Task: estimate the optB88-vdW+SOC result for Zr2ScIr6Co3 (C2/m).
Answer: magnetic moment 0.11 μB per atom

Task: estimate the hybrid DFT (HSE06) result for Co4Pd (10-11) (R-3m) (film thickness 4.4 Å) (remark: doubtful: the cells may be in different spin or electronic states, so their differences needn't come from the stated change).
Answer: magnetic moment 1.68 μB per atom

Q: What does LDA+U give for Br6Li2U (P-31c) (remark: not the ground state)?
A: The magnetic moment is 0.22 μB per atom.

Q: What does DFT (r2SCAN) give for Ni3Rh (111) (Pm-3m) (film thickness 4.1 Å)?
A: The magnetic moment is 0.88 μB per atom.

Q: What does rMS-RPBEl give for MnIr5 (Cmmm)?
A: The magnetic moment is 0.34 μB per atom.

Q: What does HSE12s give for the (001) surface plane of sodium trifluorocuprate (NaCuF3) (Pnma) (film thickness 5.4 Å)?
A: The magnetic moment is 0.20 μB per atom.

Q: What does HSE03 give for ZnMoF6 (C2/m)?
A: The magnetic moment is 0.25 μB per atom.

Q: What does HSE12s give for FeNi3 (110) (P4/mmm) (film thickness 3.5 Å)?
A: The magnetic moment is 1.51 μB per atom.

Task: estimate the DFT (r2SCAN) result for a (010) film of MoO8VW2 (around 10 Å in thickness, indices relative to the ordered structure's axes, outermost O exchanged for S) (remark: doubtful).
Answer: magnetic moment 0.01 μB per atom

Task: estimate the DFT (PBEsol) result for Mn3N (11-20) (P-6m2) (film thickness 7.7 Å) (remark: doubtful).
Answer: magnetic moment 0.50 μB per atom

Q: What does r2SCAN+rVV10 give for inverse trirutile Cr2O6Te (001) (film thickness 18.3 Å)?
A: The magnetic moment is 0.56 μB per atom.

Task: estimate the optPBE-vdW result for CoRhTaZn (110) (F-43m) (film thickness 4.2 Å).
Answer: magnetic moment 0.00 μB per atom